Crystal	Space group	System	Functional	Remark	Result
MgZrSb	-	(100) thin film, ≈11-Å-thick layer with the outermost Mg substituted by Cd, indices in the ordered crystal's lattice basis	HSEsol	-	vacuum work function 4.18 eV
2Ha-tantalum(IV) selenide	-	aluminum at the tantalum position, 1 out of 8	rev-vdW-DF2	doubtful: the cells may differ in a second way, such as a distortion that only some of them made, so their differences needn't come from the stated change	electronic DOS in a window of about ±0.4 eV centered on the Fermi energy 0.585 states/eV per atom
Cd3ZnSe2Te2	Amm2	neutral Zn interstitial, 32-atom cell	HSE06 hybrid DFT	-	calculated largest gap near E_F 0.770 eV; calculated energy of the lowest unoccupied state relative to the highest occupied state 0.770 eV
PdSe6Br2	No. 2	neutral vacancy on the selenium sublattice (site 3 of 3), 27-atom supercell, elemental reference states	HSE06+D3(BJ)	doubtful: it includes the strain energy of another functional's geometry	defect formation enthalpy ΔH_f 1.00 eV
Sn3Ge7Si6	Cm	-	r2SCAN meta-GGA	-	a 7.051 Å; b 4.070 Å; lattice constant c 26.73 Å
Sc4TiMnNi6	P-3m1	-	MACE-MPA-0 (machine-learned potential)	-	E_form -0.44 eV atom⁻¹
KIrS2	No. 160	(11-20) facet, t_film = 12.9 Å	HISS+SOC	-	EA 2.36 eV
α′-Ag3In	Pm-3m	Cr substituting for Ag, 1 in 24	r2SCAN meta-GGA	-	substitution energy E_sub 0.52 eV